{"formula": "amorphous phase of InGaZnO₄ (3 K/ps quench)", "case": "H atom (neighbours Ga at 1.68 Å (which has 3 O), Ga at 1.98 Å (3 O); nearest O at 2.64 and 2.79 Å) at an O vacancy holding one H (charge 0; as H on metal; the missing O was bonded to 1 In and 2 Ga; nearest metals Ga at 1.8 Å, Ga at 2.2 Å, In at 2.4 Å, In at 3.2 Å and In at 3.7 Å)", "xc": "HSE06 on r2SCAN geometries", "remark": "a learned potential made the glass; it may ionize in a larger cell; this form is never the stable one in HSE06", "integrated s spin density within the atom's PAW sphere [electrons]": 0.002}
{"formula": "adsorbed SiBr on the Si-terminated (10-12) surface of NbSi₂ at a preadsorbed Si coverage of 15.6 atoms nm⁻²", "case": "in-plane cell area 1.53 nm²", "xc": "rev-vdW-DF2", "remark": "the surface itself rearranges; an adsorbed state may be short-lived; the layer has a lower arrangement that the search missed; the layer is metastable", "sum of net atomic Bader charges over the adsorbate [e]": 0.03, "ΔΦ_ads [eV]": 0.06, "highest unscaled harmonic adsorbate frequency ω_max [cm⁻¹]": 459}
{"formula": "polar orthorhombic (Pca21) ZrO₂ with Sr on 6.25% of the cation sites and compensating vacancies on 3.12% of the O sites", "case": "(001)-oriented film at +2% epitaxial strain, biaxial, one Zr₃₀Sr₂O₆₂ special quasirandom structure, uniform switching through the Pbcm phase, oxygen ions passing through the cation planes", "xc": "r2SCAN+rVV10", "remark": "not checked against measurements", "polarisation switching barrier [meV per formula unit]": 124.6, "reaction energy of polarization switching, E_final − E_initial, without dopant rearrangement [meV per formula unit]": 0.1, "spontaneous polarisation along c, taken as half the switched charge [μC cm⁻²]": 65.4}
{"formula": "an α-In2Se3-type monolayer of In2Se2Te (Se-In-Se-In-Te from the bottom)", "case": "relaxed from a polar start, fourfold metal below and sixfold above", "xc": "r2SCAN+rVV10", "remark": "another form is lower than the polar one", "in-plane lattice parameter a [Å]": 4.144}
{"formula": "diamond cubic Si", "case": "substitutional aluminum atom adjacent to a substitutional selenium atom, charge 0, spin 1/2, about C3v symmetry, nucleus: Si with 4 Si at 2.35 to 2.36 Å, 5.81 Å from the atom with the most spin, mean of 6 alike", "xc": "DFT-HSE06", "remark": "probably depends on the cell's size; the isotropic part lacks core polarization", "isotropic part of the ²⁹Si hyperfine tensor [MHz]": -18.8, "anisotropic HF interaction constant b for ²⁹Si (defined by A∥ = a + 2b) [MHz]": -0.55}
{"formula": "reaction AlH(CH3)2* → Al(CH3)2* + H* on Al-terminated RuAl(100) precovered with 2.5 Me-amd per nm²", "case": "1.61 nm² cell, Me-amd: N,N'-dimethylacetamidinate", "xc": "harmonic transition-state theory on r2SCAN+rVV10//rev-vdW-DF2", "remark": "the same calculation in rev-vdW-DF2 missed its lab check on clean surfaces' barriers", "log₁₀ of the forward rate constant kf (s⁻¹) at 200 °C": 1.8, "log₁₀ of the forward rate constant kf (s⁻¹) at 300 °C": 3.9, "log₁₀ of the forward rate constant kf (s⁻¹) at 400 °C": 5.3, "300 °C reverse rate constant per site at unit coverages, log10(k/s⁻¹)": 9.6, "log10 of the reactive sticking coefficient at 300 °C, neglecting site blocking by the layer": 0.0}
{"formula": "reaction Ni(CO)* → Ni* + CO* on Si-terminated NiSi2(111) precovered with 15.6 Ni per nm²", "case": "in-plane cell area 1.15 nm²", "xc": "optB88-vdW//rev-vdW-DF2", "remark": "this method puts whole depositions too far uphill", "ΔrE for separately adsorbed species [eV]": 0.30}
{"formula": "amorphous silicon oxycarbide with 9% C and no H (modelled as Si42C10O64)", "case": "reaction Si-O + CH3OH → Si-OCH3 + H-O of one molecule with one Si-O bond, at one 1.63 Å bond picked as typical, with the attacked Si bonded to 4 O, and the leaving O to 2 Si at an angle of 134° to the bond", "xc": "rev-vdW-DF2 on r2SCAN+rVV10 geometries", "remark": "barely checked against measurements; the glass is a bond-switching model; probably about 0.2 eV too low, to judge by coupled cluster on molecules", "barrier height ΔE‡ relative to the infinitely separated molecule and glass [eV]": 1.38, "energy barrier relative to the most stable pre-reaction complex at the bond [eV]": 1.96}
{"formula": "adsorbed C₂H₂ on Al-terminated Ni₂Al₃(10-11)", "xc": "detailed balance with unit sticking on rev-vdW-DF2", "remark": "this method missed its lab check on binding energies", "log₁₀ of the desorption rate coefficient in s⁻¹ at 200 °C": -13.5, "log₁₀ of the desorption rate coefficient in s⁻¹ at 300 °C": -8.2, "log₁₀ of the desorption rate coefficient in s⁻¹ at 400 °C": -4.4}
{"formula": "baddeleyite-type HfO₂", "case": "substitutional osmium impurity at the hafnium site, charge +3, spin 1/2, about C1 symmetry, nucleus: Os with 7 O at 1.83 to 2.16 Å, part of the defect and with the most spin", "xc": "PBEsol on HSE06 geometries", "remark": "transition-metal guests' couplings missed their lab check; much of the isotropic part may be the PAW potential's error; the PAW potential made test molecules' isotropic parts too large; the orbital term is left out, and may be large; the isotropic part lacks core polarization", "¹⁸⁹Os isotropic hyperfine coupling constant [MHz]": -180}
{"formula": "Al₃Sc", "sg": "Pm-3m", "case": "freestanding 0.94-nm-thick (111)-oriented thin film, 4 atomic layers thick, [1-21] transport direction, T = 300 K", "xc": "PBEsol on rescaled r2SCAN geometries", "remark": "not checked against measurements", "CRTA conductivity divided by the bulk value at identical τ": 0.372}
{"formula": "Co_4 on NH-terminated TiN(111), NH filling every site of the next N layer", "case": "lowest-energy structure found, unreacted with the surface", "xc": "r2SCAN+rVV10", "remark": "this method missed its lab check; the intact adatom is only metastable; rests on an intact structure that is metastable against reacting with the surface; an idealized termination", "energy per atom to break the cluster up completely into isolated adatoms on the surface [eV]": 0.20, "detachment energy of one atom to an isolated adatom [eV]": -0.23}
{"formula": "Re ad-cluster of 6 atoms on Rh(111)", "case": "unreacted with the surface", "xc": "r2SCAN+rVV10", "remark": "this method missed its lab check; the program warned about an electronic state; the slab's magnetism may be an artefact", "relative energy of the upright or heaped isomer with respect to the flat-lying isomer [eV]": 0.57}
{"formula": "gas-phase dissociation Pt(CO)2(NCMe) → Pt(CO)2 + MeCN", "case": "NCMe: acetonitrile", "xc": "CCSD(T)//ωB97X-D3(BJ)", "remark": "not checked against measurements", "BDE at 0 K [eV]": 0.33}
{"formula": "Si₀.₅Ge₀.₅(100) p(2×2) buckled-dimer surface with 1.6 Cl atoms nm⁻² adsorbed on the initially clean surface", "case": "removal of one surface atom as SiCl(g), surface area of 1.23 nm² per cell", "xc": "r2SCAN+rVV10", "remark": "not checked against measurements; an upper bound; one random arrangement of the alloy", "energy cost of removal at the easiest site found, with any ligands abstracted from the surface [eV]": 5.04}
{"formula": "amorphous HfSiO4", "case": "reaction Si-O + H2S → Si-SH + H-O of one molecule with one Si-O bond, at one 1.61 Å bond picked for a low transition state and for a low product, with the attacked Si bonded to 4 O, and the leaving O to 1 Si and 1 Hf at an angle of 137° to the bond, in the product", "xc": "r2SCAN+rVV10", "remark": "a learned potential made the glass; other bonds change too; the attacked bond doesn't fully break", "distance between the attacked Si and the leaving O [Å]": 1.79, "internuclear distance r between the attacked silicon and the sulfur of the attacking molecule [Å]": 2.45, "distance of the transferred hydrogen atom from the molecule's sulfur atom [Å]": 2.61, "d(O_leaving–H_transferred) [Å]": 0.98}